First-principles data

Formula	Space group	Case	Theory	Remark	Electron affinity [eV]
ScPS$_4$	-	nanosheet	HSE06	-	4.18
Fr$_2$NaFeCl$_6$	Fm$\bar{3}$m, No. 225	(110) face, 7.3 Å thick film	PBEsol	-	5.24
Sn$_2$SSe$_3$	P$\bar{1}$, No. 2	nanosheet, 2-layer-thick film	r2SCAN+D3(BJ)	-	5.41
KTlCl2	Fm-3m	(110) surface, 10.6 Å film	r²SCAN	-	1.69
HfS$_2$	-	substitutional titanium on the hafnium site (TiHf) in a sheet, x_Ti = 25%	rev-vdW-DF2	-	5.80
InGeBr$_3$	R$\bar{3}$, No. 148	(10$\bar{1}$0) face, 8.4 Å thick film	optB88-vdW	-	3.64
K2NaRhF6	Fm-3m	(110) surface, 8.9 Å film	r²SCAN	-	3.44
Mg$_2$Pb$_3$S$_3$Se$_2$	R3m, No. 160	(11$\bar{2}$0) face, 8.1 Å thick film	HSE06	doubtful: the cells may differ in a second way, such as a distortion that only some of them made, so their differences needn't come from the stated change	2.97
SnGe$_2$Si$_2$	C2/m, No. 12	(001) face, 11.0 Å slab, dangling bonds saturated with H	r²SCAN	-	3.69
Rb2PtTe2	Immm	(100) surface, 4.0 Å film	HSE06	-	3.62
MgZn$_2$O$_3$	Pmn2$_1$, No. 31	(100) face, 9.7 Å thick film	HSE06	-	3.31
InSiTe$_3$	-	nanosheet	HSE06	-	4.17